Calculated properties

initially bare amorphous InGaZnO4, after adsorbing 7.7 HCl per nm², removal of one surface atom as ZnCl2(g), 1.16 nm² cell | HSE06//r²SCAN+rVV10 (remark: not checked against measurements; a rebuilt layer, which a real surface needn't reach; an upper bound; one patch of a glass that a learned potential made) | ΔE$_{rem}$ (minimum over sites found, any ligands supplied by the surface) 1.54 eV
α-quartz SiO$_{2}$(0001) with 9.7 × 10¹⁴ F atoms/cm², etch step (*O)SiF3 + HF(g) + HF(g) → *OH + HF(g) + SiF4(g) (HF breaking the last Si-O back bond, with a second HF as the proton's relay; once the site has reacted with 1 HF), simulation cell of 1.44 nm² | rev-vdW-DF2//r²SCAN+rVV10 (remark: r2SCAN+rVV10 missed its lab check on barriers; a higher saddle may lie on the way; a lower adsorbed state, with the proton already passed, may exist; the saddle covers only a later part of the step) | E$_{act}$ (adsorbed reactants → TS) 1.39 eV